In the lab, unstrained AgInTe2 (I-42d) shows a smallest direct gap of 1.12 eV (300 K, absorption). When silver indium telluride (AgInTe2) (space group I-42m, tetragonal) ((110)-plane biaxial strain: +0.5%) is calculated with r2SCAN meta-GGA, the computed minimum direct band gap is 1.361 eV.
Experimentally, unstrained GeO2 (rutile, P42/mnm) has a band gap of 4.68 eV. We ran LDA (VWN) on argutite (GeO2) (uniaxial strain ε = +0.8% along [001]) and found that its computed minimum direct band gap is 1.533 eV.
We ran DFT-LDA on O1-NiO2 (space group P-3m1) (+1.6% uniaxial strain along [1-100]) (remark: doubtful: it relaxed to a cell whose proportions differ from the given one's by over 8%) and found that its computed minimum direct band gap is 0.928 eV.
We ran r2SCAN meta-GGA on Sc2AlN3 (space group P-3m1) (+0.8% biaxial strain in the (0001) plane) and found that its computed minimum direct band gap is 2.277 eV.
When AlBN2 (space group P-4m2) is calculated with r2SCAN-L, the computed minimum direct band gap is 3.407 eV.
We ran r2SCANh on ZrTiHf2O8 (space group C222) and found that its computed minimum direct band gap is 4.342 eV.
We ran GLLB-SC on scheelite-type SrMoO4 (space group I41/a, tetragonal) ((001)-plane biaxial strain: +0.75%) and found that its computed minimum direct band gap is 6.007 eV.
When CaSnO3 (space group R-3) is calculated with DD-RSH-CAM, the computed minimum direct band gap is 6.426 eV.
In experiments on Mg2GeO4 (spinel, Fd-3m), the optical gap is 5.1 eV (film, spectroscopic ellipsometry). We ran HSE06 hybrid DFT on Mg2GeO4 (space group Imma) (at 4 GPa) and found that its computed minimum direct band gap is 5.019 eV.
When indium gallium phosphide (InGa2P3) (space group I-4m2, tetragonal) ((001)-plane biaxial strain: -1.2%) is calculated with DFT-LDA, the computed minimum direct band gap is 1.010 eV.
When AlNbO4 (space group F-43m) (at 2 GPa) is calculated with r2SCAN meta-GGA, the computed minimum direct band gap is 5.692 eV.
When potassium sodium titanium fluoride (KNaTiF6) (space group P312, trigonal) is calculated with r2SCAN+SOC, the computed minimum direct band gap is 5.648 eV.